Computed values

Formula	Symmetry	Method	Result
Rb2(NO2)Br	Amm2	r²SCAN+rVV10	crystal density 3.58 g/cc; E_compound − E_competing phases 12 meV per atom; cohesive energy Ec 3.61 eV/atom
Y3Au2	P4/mbm	r2SCAN meta-GGA	crystal density 8.69 g/cc; cohesive energy Ec 4.60 eV/atom
Pb2TiO4	Fmm2	r²SCAN+rVV10	net magnetization 0.0 μB per atom
Sn2BaOF4	I4/mmm	r²SCAN+rVV10	volume per atom 17 Å³ per atom
cubic double perovskite strontium aluminum niobate	-	r2SCAN meta-GGA	formation energy per atom -3.3 eV/atom
Cs3K2ThP3	C2/m	HSE06 hybrid DFT	computed bandgap 1.9 eV
Pb3TlRb2F9	P31m	DFT (PBEsol)	formation energy per atom -2.3 eV/atom
lead niobate (PbNb2O6)	C2/c	HSE06 hybrid DFT	computed bandgap 4.0 eV